ordered Tl2S0.5Se0.5 [P-1]
functional: hybrid DFT (HSE06)
remark: doubtful: it relaxed to a cell whose proportions differ from the given one's by over 8%
average volume per atom: 34.2 Å³/atom

S2TeZr [Pm]
functional: rev-vdW-DF2
average volume per atom: 23.4 Å³/atom